DFT results

With r²SCAN, we obtain for Sc₂RuInC (P4/mmm, tetragonal) an absorption cross section per particle volume (C_abs/V) for a small sphere immersed in water, 400 to 700 nm of 15 μm²/μm³ and an absorption cross section per particle volume (C_abs/V) for a small sphere immersed in water, 700 to 1350 nm of 6.2 μm²/μm³.

With r²SCAN, we obtain for SrRh2Ga3 (Cmcm) an absorption cross section per particle volume (C_abs/V) for a small sphere immersed in water, 400 to 700 nm of 25 μm²/μm³ and an absorption cross section per particle volume (C_abs/V) for a small sphere immersed in water, 700 to 1350 nm of 5.9 μm²/μm³.

Calculations on Zr₅Sn₃O (P6₃/mcm, hexagonal) with r²SCAN yield an absorption cross section per particle volume (C_abs/V) for a small sphere immersed in water, 400 to 700 nm of 13 μm²/μm³ and an absorption cross section per particle volume (C_abs/V) for a small sphere immersed in water, 700 to 1350 nm of 5.7 μm²/μm³.

With r²SCAN, we obtain for Ca3Au4Ge2 (C2/m) an absorption cross section per particle volume (C_abs/V) for a small sphere immersed in water, 400 to 700 nm of 23 μm²/μm³ and an absorption cross section per particle volume (C_abs/V) for a small sphere immersed in water, 700 to 1350 nm of 5.9 μm²/μm³.

With r²SCAN, we obtain for Sc₃Pd₂Ga₇ (Cmmm, orthorhombic) an absorption cross section per particle volume (C_abs/V) for a small sphere immersed in water, 400 to 700 nm of 16 μm²/μm³ and an absorption cross section per particle volume (C_abs/V) for a small sphere immersed in water, 700 to 1350 nm of 4.7 μm²/μm³.

Calculations on Ta₂NbPt₈ (C2/m, monoclinic) with r²SCAN yield an absorption cross section per particle volume (C_abs/V) for a small sphere immersed in water, 400 to 700 nm of 8.3 μm²/μm³ and an absorption cross section per particle volume (C_abs/V) for a small sphere immersed in water, 700 to 1350 nm of 3.4 μm²/μm³.

With r²SCAN+rVV10, we obtain for Ba₂RuIrGe₂ (P4̄m2, tetragonal) an absorption cross section per particle volume (C_abs/V) for a small sphere immersed in water, 400 to 700 nm of 16 μm²/μm³ and an absorption cross section per particle volume (C_abs/V) for a small sphere immersed in water, 700 to 1350 nm of 6.1 μm²/μm³.

Calculations on Ti₄Mn₃Rh (Pmmm, orthorhombic) with r²SCAN yield an absorption cross section per particle volume (C_abs/V) for a small sphere immersed in water, 400 to 700 nm of 11 μm²/μm³ and an absorption cross section per particle volume (C_abs/V) for a small sphere immersed in water, 700 to 1350 nm of 4.4 μm²/μm³.

With r²SCAN, we obtain for Co₅Rh (Cmmm, orthorhombic) an absorption cross section per particle volume (C_abs/V) for a small sphere immersed in water, 400 to 700 nm of 12 μm²/μm³ and an absorption cross section per particle volume (C_abs/V) for a small sphere immersed in water, 700 to 1350 nm of 3.9 μm²/μm³.

With r²SCAN, we obtain for LaIrSn₃ (Pmn2₁, orthorhombic) an absorption cross section per particle volume (C_abs/V) for a small sphere immersed in water, 400 to 700 nm of 12 μm²/μm³ and an absorption cross section per particle volume (C_abs/V) for a small sphere immersed in water, 700 to 1350 nm of 4.9 μm²/μm³.

With r²SCAN, we obtain for ScCo₂Ge₂ (I4/mmm, tetragonal) an absorption cross section per particle volume (C_abs/V) for a small sphere immersed in water, 400 to 700 nm of 14 μm²/μm³ and an absorption cross section per particle volume (C_abs/V) for a small sphere immersed in water, 700 to 1350 nm of 6.9 μm²/μm³.

With r²SCAN, we obtain for LiHfAu (P4/nmm, tetragonal) an absorption cross section per particle volume (C_abs/V) for a small sphere immersed in water, 400 to 700 nm of 12 μm²/μm³ and an absorption cross section per particle volume (C_abs/V) for a small sphere immersed in water, 700 to 1350 nm of 7.0 μm²/μm³.

Calculations on SrLaPt₂Ge₄ (Amm2, orthorhombic) with r²SCAN yield an absorption cross section per particle volume (C_abs/V) for a small sphere immersed in water, 400 to 700 nm of 18 μm²/μm³ and an absorption cross section per particle volume (C_abs/V) for a small sphere immersed in water, 700 to 1350 nm of 7.9 μm²/μm³.

With r²SCAN, we obtain for FeAlSi (I4mm, tetragonal) an absorption cross section per particle volume (C_abs/V) for a small sphere immersed in water, 400 to 700 nm of 5.0 μm²/μm³ and an absorption cross section per particle volume (C_abs/V) for a small sphere immersed in water, 700 to 1350 nm of 3.9 μm²/μm³.

Calculations on AgSb (C2/m, monoclinic) with r²SCAN yield an absorption cross section per particle volume (C_abs/V) for a small sphere immersed in water, 400 to 700 nm of 12 μm²/μm³ and an absorption cross section per particle volume (C_abs/V) for a small sphere immersed in water, 700 to 1350 nm of 8.0 μm²/μm³.

With r²SCAN, we obtain for La₂Rh₂Zn (C2/c, monoclinic) an absorption cross section per particle volume (C_abs/V) for a small sphere immersed in water, 400 to 700 nm of 13 μm²/μm³ and an absorption cross section per particle volume (C_abs/V) for a small sphere immersed in water, 700 to 1350 nm of 5.6 μm²/μm³.